| Formula | Case | Functional | Remark | Ionization energy shift with respect to the bare film (referenced to the bulk band edge, average of both faces) [eV] |
|---|---|---|---|---|
| free-standing (011) slab of polar orthorhombic (Pca21) Hf₀.₅Zr₀.₅O₂ with 8 cation layers | polar c axis, Hf planes alternating with Zr planes, every face carrying 1 units of 3 O exchanged for 2 N per 37 Å² cell | r2SCAN+rVV10 | not checked against measurements; the bare film is only metastable | 0.45 |
| free-standing (011) slab of polar orthorhombic (Pca21) ZrO₂ with 8 cation layers | c-axis polarization, 3 HF added to each side of the slab, in-plane cell area 38 Å² | r2SCAN+rVV10 | not checked against measurements; the bare film is only metastable; sensitive to the arrangement of H | 1.45 |
| free-standing (010) slab of polar orthorhombic (Pca21) HfO₂ with 6 cation layers | c-axis polarization, 2 NH₃ added to each side of the slab, in-plane cell area 26 Å² | r2SCAN+rVV10 | not checked against measurements; the bare film is only metastable; sensitive to the arrangement of H | -3.33 |